First-principles data

When MgAu2Ga (Fm-3m) is calculated with TM (remark: doubtful), the average Fermi velocity is 11.45 10⁵ m/s.
When C28H16N2 (C2/c) is calculated with rVV10, the computed Eg (direct) is 1.513 eV.
When BaBiSeS (R3m) (on the lattice of CaBiSeS) is calculated with WC, the DOS near EF (about ±0.2 eV) is 0.475 states/eV per atom and the average Fermi velocity is 4.993 10⁵ m/s.
We ran RPA@r2SCAN on B2 YPd and found that its relative energy vs. the Cmcm polymorph is 25.76 meV atom⁻¹.
We ran r2SCAN+D3(BJ)-ATM on Ti9O17 (P-1) (+2% biaxial strain in the (010) plane, other dimensions held) and found that its DOS near EF (about ±0.4 eV) is 0.553 states/eV per atom, its strain-induced change in total energy is 12.30 meV atom⁻¹ and its average in-plane stress (tensile positive) is 8.822 GPa.
We ran DFT-LDA on Pt5SSe8Te (P3m1) (remark: doubtful: it includes the strain energy of another functional's geometry) and found that its enthalpy of formation is -0.4 eV/atom.
When YInRu2O7 (Imma) is calculated with optB88-vdW (remark: not the ground state), the DOS near EF (about ±0.4 eV) is 0.628 states/eV per atom, the spin polarisation near the Fermi level is -35.32 % and the maximum atom-resolved spin moment is 1.274 μB.
When Nb2Co8NiAl (P3m1) is calculated with r2SCAN meta-GGA, the DOS near EF (about ±0.4 eV) is 1.037 states/eV per atom, the spin polarisation near the Fermi level is -39.60 % and the maximum atom-resolved spin moment is 1.811 μB.
We ran SCAN+rVV10 on CsRbMgPb (Ama2) (on the lattice of CsKMgPb) (remark: doubtful: the gap is so narrow that the bands may be crossed or inverted) and found that its computed Eg is 0.1 eV.
When Cs2MgBr2Cl2 (I4/mmm) is calculated with HSE06 hybrid DFT, the enthalpy of formation is -2.0 eV/atom.
We ran DFT (PBEsol) on Zr4N2O5 (I4cm) (+1% biaxial strain in the (110) plane) and found that its average volume per atom is 12 Å³ per atom.
We ran SOGGA on Hf3Ta2SbN6 (P3m1) and found that its enthalpy of formation is -1.3 eV/atom.
We ran HSE06 hybrid DFT on LiSeAsS (Cm) (-0.5% biaxial strain in the (100) plane) and found that its computed Eg (direct) is 0.914 eV and its optical transition energy (median) is 1.651 eV.
When NiAgAl2 (Fm-3m) is calculated with HSE06 hybrid DFT, the single-crystal elastic constant C44 is 74.37 GPa and the Voigt-Reuss-Hill Poisson ratio ν_VRH is 0.354.
We ran rev-vdW-DF2 on Zr2SnS6 (P-3m1) and found that its average volume per atom is 23 Å³ per atom.
When NiAs-type niobium monosulfide (at 5 GPa) is calculated with r2SCAN meta-GGA, the DOS near EF (about ±0.2 eV) is 0.640 states/eV per atom and the average Fermi velocity is 5.444 10⁵ m/s.
When MgCdY6Al4 (P4/mmm) is calculated with MS-PBEl (remark: doubtful: it includes the strain energy of another functional's geometry), the enthalpy of formation is -0.4 eV/atom.
We ran r2SCAN meta-GGA on Mg2AgO6I (R3) (R3 order with 25% unlike pairs) and found that its average volume per atom is 11 Å³ per atom.
We ran AM05 on Mg2HfGeO6 (R3) (R3 order with 100% unlike pairs) (remark: doubtful: it includes the strain energy of another functional's geometry) and found that its configurational energy relative to the ordered R3 structure containing 46% unlike pairs is 3.652 meV atom⁻¹.
We ran r2SCAN meta-GGA on Ti2PtCuAl2 (P-6m2) (-0.8% uniaxial strain along [1-100]) and found that its cell length a is 4.322 angstrom, its c is 5.500 angstrom, its theoretical density is 7.580 g/cm^3, its avg. NN distance rNN is 2.575 angstrom, its distance from aluminum to the closest atom in its first coordination shell is 2.492 angstrom and its longest Al bond length in the first coordination shell is 2.863 angstrom.
We ran mBEEF on TiMo2Si3Ge3 (C2) (+2.4% uniaxial strain along [010], other dimensions held) and found that its DOS near EF (about ±0.2 eV) is 0.354 states/eV per atom.
We ran DFT (PBEsol) on MgZr3Pt2 (P4/mmm) and found that its average volume per atom is 19 Å³ per atom.
When Zn3AsCl3 (Pm) is calculated with GAM, the enthalpy of formation is -0.8 eV/atom.
When ordered Ga0.25Al0.75P (Pmm2) (+0.75% biaxial strain in the (100) plane) is calculated with GAM, the softest optical mode frequency at q = 0 (negative if unstable) is 116.0 cm^-1, the direction-averaged optical dielectric constant is 7.832 and the mean long-wavelength refractive index is 2.799.
When Hg5Mg2Se7 (R-3m) is calculated with r2SCAN meta-GGA, the average volume per atom is 23 Å³ per atom.
We ran AM05 on Sc3CoCu2Al3 (P-62m) and found that its DOS near EF (about ±0.2 eV) is 0.914 states/eV per atom.
We ran HSE06 hybrid DFT on CoPd2PtTe6 (R-3) (at 1 GPa) and found that its computed Eg is 0.0 eV.
When LaBiIn2O6 (Pmn2_1) is calculated with DFT (PBEsol), the CBM effective mass is 1.00 mₑ.
When NaRhS2 (P-3m1) is calculated with LC-ωPBE, the computed Eg is 7.1 eV.
When MgZn6S6Se (R3m) is calculated with PET-OMat-S+D3(BJ) (machine-learned potential), the average volume per atom is 20 Å³ per atom.
When Ta3Cr2 (I4/mmm) (+3.6% biaxial strain in the (001) plane) is calculated with BEEF-vdW, the average volume per atom is 16 Å³ per atom.
When ordered Ge0.75Sn0.25 (Fm-3m) is calculated with SevenNet-l3i5 (machine-learned potential) (remark: doubtful: the cell is unstable against strain in DFT), the single-crystal elastic constant C11 is 54.97 GPa, the single-crystal elastic constant C12 is 62.65 GPa and the single-crystal elastic constant C44 is -47.51 GPa.